When a free-standing (110) nanofilm (thickness 2.28 nm) of copper (Fm-3m, cubic) ([1-10] transport, 18 ML slab, 300 K) is calculated with PBEsol on rescaled r²SCAN geometries (remark: not checked against measurements), the ballistic conductance per width G/W at -0.2 eV relative to the Fermi level is 34.2 G₀/nm, the ballistic conductance per width G/W at -0.1 eV relative to the Fermi level is 34.4 G₀/nm, the ballistic conductance per width G/W at +0.1 eV relative to the Fermi level is 34.3 G₀/nm and the ballistic conductance per width G/W at +0.2 eV relative to the Fermi level is 34.3 G₀/nm.

When Mn at the (11-22)[1-100] symmetric tilt grain boundary in hcp Ru (1.06 solute atoms per nm²) is calculated with PBEsol (remark: the same calculation in r2SCAN missed its lab check; the functionals disagree on the sign), the energy change on moving the solute from its most stable bulk Ru site to the most stable segregation site (negative if bound) is 0.02 eV.

We ran r²SCAN+rVV10//rev-vdW-DF2 on the (111) surface of Rh2Si (Pnma) (outer planes as cut: Rh/Rh/Si/Si at depths of 0.0/0.2/0.8/1.0 Å, axes: 5.5 × 3.9 × 7.4 Å) (remark: not checked against measurements) and found that its workfunction is 4.43 eV.

When LuNiGe3 (Cmmm, orthorhombic) (r2SCAN-relaxed structure, c < a < b) is calculated with r²SCAN + spin-orbit coupling, the ρλ along the a axis at constant λ is 15.3 ×10⁻¹⁶ Ω m², the ρ₀λ product along b (constant mean free path approximation) is 54.4 ×10⁻¹⁶ Ω m², the c-axis ρ₀λ figure of merit in the constant-mean-free-path approximation is 16.4 ×10⁻¹⁶ Ω m² and the resistivity times electron mean free path (same λ for all states, from the directional mean of the conductivity) is 20.7 ×10⁻¹⁶ Ω m².